DFT results

HSE run on ordered Hf0.5Zr0.5O2 [Pc], Fe_Hf, polar orthorhombic phase, Hf and Zr in alternate (001) planes, charge +2, spin 2, about C1 symmetry, nucleus: Fe with 6 O at 1.79 to 1.94 Å, part of the defect and with the most spin (remark: transition-metal guests' couplings missed their lab check; a lower, rearranged state exists; the ground state is unsure; the orbital term is left out, and may be large) finished: ⁵⁷Fe principal HFCC (least of the three by magnitude) = -10.5 MHz, principal value of A(⁵⁷Fe) with the middle absolute value = -11.3 MHz, largest-magnitude principal value of the ⁵⁷Fe hyperfine tensor = -13.3 MHz, core-polarization contribution to the ⁵⁷Fe isotropic hyperfine coupling constant = -23.6 MHz
PBEsol ΔSCF on r²SCAN+rVV10 geometries run on bare NiAl(110), surface Ni atom (bonded to 6 Al and 4 Ni, and to C of the adsorbate; level with the adsorbate-free surface's top heavy atom) beside reacted CF3 (split into CF2 (on Ni) and F (on Al)), coverage 1.08 per nm² (remark: its lab check passed, but had no case like this; other products may be lower) finished: Ni 2p3/2 BE (vs. E_F, one-point calibration to experiment) = 853.52 eV, Ni 2p3/2 BE shift from the substrate signal = 0.65 eV